formula & space group & case & method & substitution energy [eV] \\
\hline
W3Ta2S8Se2 & No. 1 & antimony substituting for tantalum (site 2 of 2), 1 in 4 & r²SCAN+D3(BJ) & 5.30 \\